Calculated properties

RbMg4Sn3 in P4/mmm by the RPA on the bulk modulus (on r2SCAN's orbitals) => RPA bulk modulus 39.1 GPa
MgCdSe2 in P-4m2 by the RPA on the bulk modulus (on r2SCAN's orbitals) => RPA bulk modulus 53.6 GPa
Mg5ZnO6 in C2/m by the RPA on the bulk modulus (on r2SCAN's orbitals) => RPA bulk modulus 170 GPa
Ti3CAs in Cmcm by the RPA on the bulk modulus (on r2SCAN's orbitals) => RPA bulk modulus 164 GPa
TaAsTe in Immm by the RPA on the bulk modulus (on r2SCAN's orbitals) => RPA bulk modulus 105.4 GPa
Ba3SrN2F2 in Cm by the RPA on the bulk modulus (on r2SCAN's orbitals) => RPA bulk modulus 57.2 GPa
Ti3CS in Cmcm by the RPA on the bulk modulus (on r2SCAN's orbitals) => RPA bulk modulus 167 GPa
ThNi5P2 in Immm by the RPA on the bulk modulus (on r2SCAN's orbitals) => RPA bulk modulus 172 GPa